Task: estimate the PBE result for Ga$_{6}$PAs$_{5}$ (010) [Cm, no. 8] (film 6.1 angstroms in thickness).
Answer: mean distance to the nearest neighbour 2.442 Å, distance between the film's outermost nuclei 4.518 Å and shortest distance between two atoms 2.409 Å

Task: estimate the PBE+D3(BJ) result for AlGaNP (11-20) [R3m, no. 160] (film 3.5 angstroms in thickness).
Answer: calculated band gap 2.46 eV

Q: What does PBE give for AlGa$_{2}$As$_{2}$Sb (100) [I-4m2, no. 119] (film 4.2 angstroms in thickness)?
A: The ionization potential is 4.97 eV.

Task: estimate the r²SCAN+SOC result for As substituting for Ge (site 2 of 2) in R8 Ge [R-3] (1 in 32).
Answer: density of states within about 0.4 eV of the Fermi level 0.164 states/eV per atom

Q: What does PBE give for a neutral In vacancy (next to 4 As) in In3NAs2 [P3m1] (24-atom cell, from the pure elements) (remark: doubtful: it includes the strain energy of another functional's geometry)?
A: The formation energy is 0.72 eV.

Q: What does PBE give for NiPdSi$_{2}$ [P2$_{1}$, no. 4] (remark: doubtful: it includes the strain energy of another functional's geometry)?
A: The formation energy is -0.28 eV/atom.

Q: What does optB88-vdW give for Bi₂TeSSe [Pm]?
A: The energy of mixing from Bi2Te2Se and Bi2S2Se in the P2/m structure is 24.60 meV/atom.

Task: estimate the PBEsol result for a sheet of Bi6Te6SeS2.
Answer: mean distance to the nearest neighbour 3.008 Å, height between the outermost atoms 7.073 Å, lattice constant a 7.333 Å, mean distance from Se to its 6 nearest neighbours 3.041 Å and mean distance from S to its 6 nearest neighbours 2.998 Å